[r2SCAN meta-GGA] beta-NaFeO2-type lithium thiogallate: modulus of elasticity in shear = 24 GPa, E-modulus = 62 GPa
[r2SCAN meta-GGA] FeVTe₂ (space group No. 164): modulus of elasticity in shear = 30 GPa, E-modulus = 78 GPa
[r2SCAN+rVV10] ordered ZnSiSb₀.₅As₁.₅ (space group No. 5): modulus of elasticity in shear = 44 GPa, E-modulus = 111 GPa
[r2SCAN meta-GGA] Na₃Ca₂BiO₆ (space group No. 70): modulus of elasticity in shear = 53 GPa, E-modulus = 132 GPa
[r2SCAN meta-GGA] Fe8Co2Ga (space group C2/m): modulus of elasticity in shear = 92 GPa, E-modulus = 236 GPa
[r2SCAN+rVV10] Y₂MoTe₃O₁₂ (space group No. 62): modulus of elasticity in shear = 43 GPa, E-modulus = 107 GPa
[r2SCAN meta-GGA] Sr₂RhCu₂ (space group No. 71): modulus of elasticity in shear = 23 GPa, E-modulus = 62 GPa
[r2SCAN meta-GGA] indium tantalate (space group No. 63): modulus of elasticity in shear = 38 GPa, E-modulus = 97 GPa
[DFT (PBEsol)] L12 TaRh₃ (space group No. 221): modulus of elasticity in shear = 172 GPa, E-modulus = 432 GPa
[r2SCAN meta-GGA] Fe₂Co₄GaSi (space group No. 166): modulus of elasticity in shear = 117 GPa, E-modulus = 298 GPa
[r2SCAN+rVV10] BiAlTe (space group No. 62): modulus of elasticity in shear = 18 GPa, E-modulus = 44 GPa
[r2SCAN+rVV10] ordered HgSnSb₀.₅P₁.₅ (space group No. 5): modulus of elasticity in shear = 27 GPa, E-modulus = 71 GPa
[r2SCAN meta-GGA] chalcopyrite silver aluminum telluride: modulus of elasticity in shear = 17 GPa, E-modulus = 47 GPa
[r2SCAN meta-GGA] Au₅Sn₂ (space group No. 12): modulus of elasticity in shear = 13 GPa, E-modulus = 37 GPa
[r2SCAN+U] Sc7InCr8Te8O48 (space group P-1): modulus of elasticity in shear = 96 GPa, E-modulus = 243 GPa
[DFT-LDA] Pt₁₃B₂ (space group No. 2): modulus of elasticity in shear = 59 GPa, E-modulus = 163 GPa
[r2SCAN meta-GGA] Sr8Y3Cu8GaNb4O32 (space group Imm2): modulus of elasticity in shear = 69 GPa, E-modulus = 178 GPa
[r2SCAN meta-GGA] TiGeSe (space group P4/nmm): modulus of elasticity in shear = 76 GPa, E-modulus = 186 GPa
[r2SCAN+rVV10] TiBe (space group No. 221): modulus of elasticity in shear = 84 GPa, E-modulus = 208 GPa
[r2SCAN+rVV10] TlAsSe3 (space group P21): modulus of elasticity in shear = 6 GPa, E-modulus = 18 GPa
[r2SCAN meta-GGA] LuRhIn (space group No. 62): modulus of elasticity in shear = 26 GPa, E-modulus = 74 GPa
[r2SCAN+rVV10] RaLaAuS₃ (space group No. 63): modulus of elasticity in shear = 27 GPa, E-modulus = 68 GPa
[r2SCAN meta-GGA] Ni2NbAl (space group Fm-3m): modulus of elasticity in shear = 61 GPa, E-modulus = 167 GPa
[r2SCAN meta-GGA] Pd₄Si (space group No. 65): modulus of elasticity in shear = 57 GPa, E-modulus = 154 GPa; vs measured: Pd4Si (amorphous): shear modulus 35.5 GPa (293 K), Young's modulus 88 GPa